Computed values

formula; system; theory; remark; Mo 3d5/2 core-level binding energy relative to E_F (calibrated against one experimental peak) [eV]; Mo 3d5/2 binding energy shift relative to the substrate peak [eV]
pristine molybdenum (110) substrate; "surface Mo atom (bonded to 10 Mo, and to O and Cl of the adsorbate; 0.2 Å above the adsorbate-free surface's top heavy atom) beside intact adsorbed MoO2Cl2, coverage = 0.89/nm2"; RPBE ΔSCF on r2SCAN+rVV10 geometries; "its lab check passed, but had no case like this; partly dissociated, with a bond stretched by over 18%; at best metastable, as a reacted form is lower"; 228.06; 0.17